1. beta-Ta (P42/mnm): phonons alone in r²SCAN, at 300 K r2SCAN electron mean free path at room temperature 1.9 nm
2. ScNi4In (F-43m, #216): phonons alone in r²SCAN, at 300 K r2SCAN electron mean free path at room temperature 5.3 nm
3. Sc6Ir2O (P2_1/c, #14): phonons alone in r²SCAN, at 300 K r2SCAN electron mean free path at room temperature 1.5 nm
4. Ca2Pd2In (C2/c): phonons alone in r²SCAN, at 300 K r2SCAN electron mean free path at room temperature 17.9 nm